r²SCAN predicts that interstitial O near the interface of amorphous HfO2 on amorphous Al2O3 (4.4 Å into the amorphous HfO2 from interface 2, bonded to 1 Hf + 2 O at charge +2, bonded to 3 Hf at charge -2) (remark: one site in one model; not converged with the cell's size; the same calculation in HSE06 missed its lab check) has an effective correlation energy U_eff at charge state 0 of 0.88 eV and an effective correlation energy U_eff at charge state -1 of -0.78 eV.